First-principles data

| crystal | symmetry | method | formation energy [eV per atom] |
|---|---|---|---|
| GeO6Ru2 | P2_1/c | r²SCAN | -1.39 |
| CuNi4Se5 | R3m | r²SCAN+rVV10 | -0.30 |
| Ca3O4Sn3 | R-3m | r²SCAN | -2.10 |
| Cu8Mg3O16 | P-4 | r²SCAN | -0.98 |
| CaMn2GeN4 | P21/c | r²SCAN | -0.65 |
| BW6 | C2/m | r²SCAN | -0.08 |
| HfMo2O6 | P2_1/c | r²SCAN+rVV10 | -2.71 |
| As3AuTh4 | I4/mmm | r²SCAN+rVV10 | -1.34 |
| S2Ta3 | I4/mmm | r²SCAN | -0.73 |
| La2Mg2Te5 | P4_2/nmc | r²SCAN+rVV10 | -1.47 |
| La2O5Sn | P2_1/c | r²SCAN+rVV10 | -3.12 |
| MoO4Sn | I4_1md | r²SCAN+U | -1.99 |